AlAuBa (P4/nmm, No. 129) by r2SCAN => plasma frequency 4.30 eV, rms Fermi velocity 6.05 ×10⁵ m/s, resistivity times mean free path 16.6 ×10⁻¹⁶ Ω m², lowest plasma frequency 1.46 eV, highest plasma frequency 5.16 eV, resistivity times mean free path along best axis 11.6 ×10⁻¹⁶ Ω m²